DFT results

[RPBE ΔSCF on r²SCAN+rVV10 geometries] bare Ru(0001), Ti atom (in C4H12N2Ti; bonded to 2 N, and to 4 Ru of the surface) of the adsorbed product of the step Ti(NMe2)3* → Ti(NMe2)2* + NMe2* (earlier: Ti(NMe2)4 dissociates at its bond to NMe2), coverage 0.99 per nm² (remark: not checked against measurements; the product may have lower forms; less sure for a transition metal in a compound): core-level Ti 2p3/2 binding-energy shift (relative to Ti bonded to 4 N in gaseous Ti(NMe2)4, after adding the adsorbate-free surface's work function) = -1.31 eV
[RPBE at r²SCAN's lattice] α-quartz SiO2 in P3221, trigonal, carbon-germanium pair (C_Si–Ge_Si), charge 0, C1 symmetry, local vibrational mode: the 2nd highest of 5, in a phonon gap (remark: its lab check passed, but had no case like this): vibrational frequency in the harmonic approximation = 954 cm⁻¹
[LC-ωPBE-D3(BJ)/SMD//B3LYP-D4] reaction H2O + SiH2(OH)(SiH2F) → SiH3F + SiH2(OH)2 in aqueous solution, non-ionized species at 1 mol·L⁻¹ in pure water, solvent not modeled explicitly (remark: checked against only a few measurements): Gibbs free energy of reaction at 25 °C = -113.4 kJ/mol
[RPBE] fcc Ni, substitutional tantalum atom (Ta_Ni) (remark: this method missed its lab check): change in defect formation energy at -1.5% volumetric strain under hydrostatic deformation = 111 meV, change in defect formation energy at +1.5% volumetric strain under hydrostatic deformation = -104 meV, formation energy shift under -2% in-plane biaxial strain on (111) = 222 meV, formation energy shift under +2% in-plane biaxial strain on (111) = -187 meV, change in defect formation energy at -1% strain under uniaxial stress along [100] = 20 meV, change in defect formation energy at +1% strain under uniaxial stress along [100] = -21 meV
[rev-vdW-DF2] step Al(acac)I2_ad → Al(acac)I_ad + I_ad on the Al/Co-terminated CoAl(110) slab, acac: acetylacetonate (remark: this method missed its lab check; an adsorbate has partly split; the barrier may be far too high, as the path may not begin at the reactant's lowest pose): forward activation barrier from the adsorbed reactant = 1.00 eV
[PW6B95-D3(BJ)//ωB97X-D3(BJ)] the reactant complex of the gas-phase abstraction Cu(acac)2 + OH → Cu(CH3C(O)CHC(CH2)O)(acac) + H2O, triplet; acac: acetylacetonate (remark: not checked against measurements): ΔH_298 with respect to the isolated reactants = -56.0 kJ/mol
[PBEsol on HSE06 geometries] alpha-Al2O3 in R-3c, rhombohedral, silicon-vacancy pair (Si_Al–Vac_O), charge -2, spin 1/2, about C1 symmetry, nucleus: Si with 1 O at 1.90 Å, part of the defect and with the most spin: Voronoi spin population of the atom = 0.552 electrons
[optB88-vdW//rev-vdW-DF2] reaction Si2H6* → 2 SiH3* on Ni/Si-terminated NiSi(111) precovered with 2.6 Si per nm², in-plane cell area 1.16 nm² (remark: the same calculation in rev-vdW-DF2 missed its lab check on clean surfaces' barriers; it binds differently on the clean surface): coverage-induced shift of the transition-state energy from its clean-surface value, both relative to the gas phase = 0.10 eV